Calculated properties

Crystal  Symmetry  Case  Method  Result
SrPbHfTiO$_6$  I$\bar{4}$, No. 82  +2% biaxial strain in the (100) plane, other dimensions held  PBEsol  strain-induced change in total energy 10.14 meV per atom; mean biaxial stress (tension positive) 5.774 GPa
wurtzite MgO  -  +1.8% shear strain between [1-100] and [0001]  SevenNet-0 (machine-learned potential)  strain-induced change in total energy 0.611 meV per atom; shearing stress 0.887 GPa
Ga2AlP2As  P3m1  +1% uniaxial strain along [1-100]  PBE  strain-induced change in total energy 0.760 meV per atom; uniaxial stress (+ tensile, − compressive) 1.158 GPa
ordered AlAs$_{0.5}$Sb$_{0.5}$  P3m1, No. 156  -3% biaxial strain in the (0001) plane  WC  strain-induced change in total energy 20.69 meV per atom; mean biaxial stress (tension positive) -4.425 GPa
YScO$_3$  P6$_3$/mmc, No. 194  -1.5% biaxial strain in the (0001) plane  LAK  strain-induced change in total energy 5.559 meV per atom; mean biaxial stress (tension positive) -4.744 GPa
Mn$_3$ZnF$_8$  P$\bar{4}$2m, No. 111  +2.4% uniaxial strain along [001]  SevenNet-0 (machine-learned potential)  strain-induced change in total energy 1.784 meV per atom; uniaxial stress (+ tensile, − compressive) 1.734 GPa
WN$_2$  Fd$\bar{3}$m, No. 227  +1.5% uniaxial strain along [001]  PBEsol  strain-induced change in total energy 1.046 meV per atom; uniaxial stress (+ tensile, − compressive) 0.901 GPa
ordered Hf$_{0.75}$Zr$_{0.25}$O$_2$  I$\bar{4}$2m, No. 121  -3% uniaxial strain along [001]  PET-MAD-S 1.6 (machine-learned potential)  strain-induced change in total energy 10.24 meV per atom; uniaxial stress (+ tensile, − compressive) -10.22 GPa